With DFT (PBEsol), we obtain for RhPt₂Bi₄ in C2/m a θD from the mean sound velocity of 186.0 K.

With DFT (PBEsol), we obtain for Cu₂SbTe₃ in Cc a θD from the mean sound velocity of 137.4 K.

With DFT (PBEsol), we obtain for RhPt₈Al₂ in C2/m a θD from the mean sound velocity of 294.1 K.

With DFT (PBEsol), we obtain for Sr₃As₂ in P3̄m1 a θD from the mean sound velocity of 211.8 K.

Calculations on Ta5Te4 in I4/m with r2SCAN meta-GGA (remark: doubtful: it relaxed to a cell whose proportions differ from the given one's by over 8%) yield a θD from the mean sound velocity of 185.9 K.

Calculations on titanite-type CaAlSiO₄F with r2SCAN meta-GGA yield a θD from the mean sound velocity of 735.0 K.

Calculations on BaAg₅Zn₂ in Immm with DFT (PBEsol) yield a θD from the mean sound velocity of 180.9 K.

Calculations on SrAgO₂ in P4/mmm with HSE06 hybrid DFT yield a θD from the mean sound velocity of 380.4 K.